At the r²SCAN+rVV10 level, a surface O atom (bonded to 3 Zn, and to Si of the adsorbate; 0.2 Å above the adsorbate-free surface's top heavy atom) beside reacted SiMe3Cl (split into C3H9Si (on O) and Cl (on Zn)) on adsorbate-free wurtzite-type ZnO(10-10) (surface coverage 0.75 nm⁻²) (remark: other products may be lower) shows a shortest O-Zn bond distance of 2.05 Å, a largest bond length d(O–Zn) of 2.10 Å and an O–Si bond length to the adsorbate of 1.70 Å.